Calculated properties

- gas-phase dissociative ionization e⁻ + CoCp(CO)(N2) → Co(CO)(N2)⁺ + Cp + 2 e⁻: B2GP-PLYP-D3(BJ)//ωB97X-D3(BJ) (remark: not checked against measurements; a ground state's spin is unsure) thermochemical threshold energy at 0 K 10.63 eV
- H-terminated Si(110) (one H per top Si atom) with 2.4 H per nm² replaced by F, reaction H(surface) + HF(g) → F(surface) + H2(g), A = 1.25 nm² per surface cell: rev-vdW-DF2//r²SCAN+rVV10 (remark: r2SCAN+rVV10 missed its lab check on metals) mean reaction energy (from zero up to this coverage) -0.99 eV, mean reaction energy (from 0.8 per nm² up to this coverage) -0.98 eV
- In₂O₃ in the amorphous phase, In atom (bonded to 5 O; 2.72 Å from the defect) at an O vacancy (charge +2; the missing O was bonded to 3 In; nearest metals In at 2.2 Å, In at 2.6 Å, In at 2.7 Å, In at 3.4 Å and In at 3.7 Å): LAK on r²SCAN geometries (remark: such values missed their lab check, which had only other elements; a learned potential made the glass; includes a lasting rearrangement of the glass) quadrupole coupling C_Q of ¹¹⁵In 235 MHz
- gas-phase reaction As(OtBu)3 → As(OtBu)2 + OtBu: PBE0-D3(BJ) (remark: not checked against measurements) bond dissociation enthalpy at 298 K 306.1 kJ/mol, reaction entropy at 298 K and 1 bar 208 J/(mol K)
- H-adsorbed Ru(0001) (θ = 5.3 H/nm², initially adsorbate-free surface), A = 0.76 nm² per surface cell: RPBE//r²SCAN+rVV10 (remark: r2SCAN+rVV10 missed its lab check on level shifts) work function 4.85 eV, change in work function from the unmodified surface 0.05 eV
- w-Zn₀.₆₇Mg₀.₃₃O with 4.17% Zr and 4.17% compensating vacancies on the cation sublattice, fully relaxed, single Zn₂₈Mg₁₆Zr₂O₄₈ SQS: r²SCAN+rVV10 volume per cation site 23.42 Å³, c/a ratio 1.516, mean internal parameter u 0.4096
- InGaZnO₄ (space group P2/m), V_O-Ga_Zn associate, cation-ordered structure, O site coordinated by 3 In + 1 Zn, average distance 2.12 Å, total magnetic moment 1 μB for q = +2 and 0 μB for q = +1, metastable configuration for q = +1: DD-r²SCAN (remark: one charge is never the lowest (negative U); the pair isn't bound at some charges; such values missed their lab check) vertical emission energy if radiative (electron capture at charge +2) 0.27 eV, vertical photoionization energy (electron release from charge +1) 2.93 eV, vertical emission energy if radiative (hole capture at charge +1) 1.15 eV, vertical photoionization energy (hole release from charge +2) 3.81 eV
- Y-substituted polar orthorhombic Hf₀.₅Zr₀.₅O₂ with Y on 6.25% of cation sites and 1.56% of the O sites vacant to compensate it, (001) thin film under +1% epitaxial strain, equal biaxial, one Hf₁₅Zr₁₅Y₂O₆₃ SQS supercell, single-domain, Cartesian 1 along the longest lattice vector of the polar cell, 3 along +P with fluorite as the zero of polarization: GGA-PBEsol (remark: not checked against measurements) elastic constant C11 316 GPa, elastic constant C22 361 GPa, elastic constant C33 351 GPa, elastic constant C23 117 GPa, elastic constant C13 100 GPa, elastic constant C12 118 GPa
- atomic O adsorbed on Mo(110) precovered with 7.1 F per nm², 1.12 nm² cell: rev-vdW-DF2 (remark: this method missed its lab check on clean surfaces) formation energy (against H2O(g) and H2(g)) -1.42 eV, change in adsorption energy from the clean surface (positive if weaker) 0.40 eV
- a-MoO₃ with 4.1 OH/nm² (Mo native oxide model), reaction C6H6N* + H2O → aniline + OH* at a full inhibitor layer of aniline (bound by aniline + OH* → C6H6N* + H2O; 2.7 per nm²), slab cell with a surface area of 1.46 nm²: rev-vdW-DF2//r²SCAN+rVV10 (remark: r2SCAN+rVV10 missed its lab check on layers' densities and losses; one patch of a glass that a learned potential made) reaction energy (from the separated reactants to the separated products) 0.16 eV
- Li₂PdGa (space group F4̄3m): LAK (remark: not checked against measurements) Fermi surface area summed over both spins 37.4 Å⁻², mean Fermi velocity 9.95 ×10⁵ m/s, density of states at the Fermi level 0.338 states/(eV atom)
- surface reaction CH₃C(C)CH₃* → CH₃C(C)CH₂* + H* on the Al-terminated γ-TiAl(110) surface: r²SCAN+rVV10//rev-vdW-DF2 (remark: not checked against measurements; the slab's lower magnetic state isn't used) reaction energy (each species adsorbed separately) -0.17 eV